First-principles data

compound; symmetry; method; remark; result
BaMgO2; P4/nmm, tetragonal; r2SCAN+rVV10; doubtful; orientationally averaged effective hole mass (harmonic average) 1.445 m_e
Ga2Al2TeS3Se2; P1, triclinic; hybrid DFT (HSE06); -; "orientationally averaged effective hole mass (harmonic average) 1.196 m_e; mixing energy relative to GaAlS2Se and GaAlTe2Se in the Cm structure 12.22 meV per atom"
MgTiRhTl; F-43m; GLLB-SC; doubtful; orientationally averaged effective hole mass (harmonic average) 1.116 m_e
BaSr2TiSn2O9; P3m1, trigonal; hybrid DFT (HSE06); -; "orientationally averaged effective hole mass (harmonic average) 1.064 m_e; Voigt–Reuss–Hill shear modulus 104.5 GPa; E_VRH 260.9 GPa; maximum zone-centre phonon frequency ω_max of the modelled cell 818.3 1/cm; ν_H 0.248; isotropic aggregate V_P 7.040 km s⁻¹"
K2CdSnCl6; R-3, rhombohedral; DFT (r2SCAN); -; "orientationally averaged effective hole mass (harmonic average) 0.933 m_e; maximum zone-centre phonon frequency ω_max of the modelled cell 258.4 1/cm"
LiTlI2; Cmcm; WC; -; orientationally averaged effective hole mass (harmonic average) 0.524 m_e
Ca2VO3; C2/m, monoclinic; hybrid DFT (HSE06); doubtful; orientationally averaged effective hole mass (harmonic average) 3.259 m_e
ScAuSe2; R3m, rhombohedral; HLE17; -; orientationally averaged effective hole mass (harmonic average) 0.425 m_e